PBEsol at r2SCAN's lattice gives a Cu dopant on a Zn site neighboring a N dopant on an O site in zinc monoxide (charge 0, Cs symmetry) a N–Cu bond length at the defect of 1.838 Å.